- rhombohedral BeGa2O4 in #148: HISS calculated band gap by HISS 6.08 eV, calculated excess of the least direct gap over the band gap by HISS 0.00 eV
- monoclinic ordered CuGa0.5Al0.5Se2 in #7: HISS calculated band gap by HISS 2.37 eV, calculated excess of the least direct gap over the band gap by HISS 0.00 eV [experiment: CuGa0.5Al0.5Se2 (alloy): band gap = 2.21 eV (single crystal, 10 K, from A exciton series, wavelength-modulated reflectivity)]
- rhombohedral Li2Sc2CO2 in #166: HISS calculated band gap by HISS 1.77 eV, calculated excess of the least direct gap over the band gap by HISS 0.49 eV
- GaSb: HISS calculated band gap by HISS 1.20 eV, calculated excess of the least direct gap over the band gap by HISS 0.00 eV [experiment: band gap = 0.75 eV (zincblende, 300 K, direct)]
- monoclinic As2S3 in #5: HISS calculated band gap by HISS 2.35 eV, calculated excess of the least direct gap over the band gap by HISS 0.28 eV [experiment: As2S3 (amorphous): optical gap = 2.28 eV (300 K, photon energy where absorption coefficient is 100 cm-1, optical absorption)]
- monoclinic GaWN3 in #9: HISS calculated band gap by HISS 3.53 eV, calculated excess of the least direct gap over the band gap by HISS 0.02 eV
- chalcopyrite CdSnP2: HISS calculated band gap by HISS 1.58 eV, calculated excess of the least direct gap over the band gap by HISS 0.00 eV [experiment: band gap = 1.23 eV (77 K, direct, A transition, photoluminescence)]
- Cd2Si3Se7S in Cm: HISS calculated band gap by HISS 3.06 eV, calculated excess of the least direct gap over the band gap by HISS 0.02 eV
- hexagonal AlBO3 in #182: HISS calculated band gap by HISS 6.50 eV, calculated excess of the least direct gap over the band gap by HISS 0.44 eV